| Crystal | Symmetry | Method | Result |
|---|---|---|---|
| hexagonal NiCsBr3 | P6_3/mmc, no. 194 | r²SCAN+U+rVV10 | mean Bader charge (Cs) 0.86 e; mean Bader charge (Ni) 1.02 e; mean Bader charge (Br) -0.63 e |
| rhombohedral CuRh3Y2 | R-3m, no. 166 | r²SCAN | mean Bader charge (Y) 1.61 e; mean Bader charge (Rh) -0.99 e; mean Bader charge (Cu) -0.26 e |
| monoclinic C24H12Cl4FeO10S8 | C2/m, no. 12 | r²SCAN+rVV10 | mean Bader charge (Fe) 1.82 e; mean Bader charge (H) 0.35 e; mean Bader charge (C) 0.19 e; mean Bader charge (O) -1.22 e; mean Bader charge (S) 0.34 e; mean Bader charge (Cl) -0.25 e |
| Y3Pd7Si4 | C2/m | r²SCAN | mean Bader charge (Y) 1.77 e; mean Bader charge (Pd) -0.78 e; mean Bader charge (Si) 0.04 e |
| trigonal MoInBaF6 | P-3, no. 147 | r²SCAN+U | mean Bader charge (Ba) 1.75 e; mean Bader charge (In) 0.95 e; mean Bader charge (Mo) 2.14 e; mean Bader charge (F) -0.81 e |
| Na2MgIn | F-43m | r²SCAN | mean Bader charge (Na) 0.75 e; mean Bader charge (Mg) 0.83 e; mean Bader charge (In) -2.32 e |
| Ag3Zn3Ga2 | C2/m | r²SCAN | mean Bader charge (Ag) -0.29 e; mean Bader charge (Zn) 0.27 e; mean Bader charge (Ga) 0.04 e |
| orthorhombic CuSr2Si3 | Fmmm, no. 69 | r²SCAN | mean Bader charge (Sr) 1.37 e; mean Bader charge (Cu) -0.51 e; mean Bader charge (Si) -0.75 e |